First-principles data

1. GaNb(PO4)2(SO4) [#9]: r2SCAN shifted to the HSE06 gap refractive index at 589 nm (at 5° from c) 1.75, refractive index at 589 nm (along b) 1.76, refractive index at 589 nm (nearly perpendicular to the bc plane) 1.79